Calculated properties

Compound; Symmetry; System; Theory; Remark; Result
WMo3Se4Te4; P3m1, #156; neutral W_Mo (site 3 of 3), 36-atom cell, from the pure elements; PET-MAD-S 1.6 (machine-learned potential); doubtful: it includes the strain energy of another functional's geometry; defect formation energy 0.59 eV
Hf2TiC3 (hafnium titanium carbide); P-3m1, #164; neutral V_Ti, 24-atom cell, from the pure elements; r2SCAN; -; defect formation energy 9.55 eV
tetragonal GeO2; -; (1 0 0) slab, 4.4 Å film; HSE06@PBE; -; electron affinity χ 5.65 eV
Mg2Be4P3N; Cm, #8; -; HSE06@PBE; -; calculated electronic band gap 1.25 eV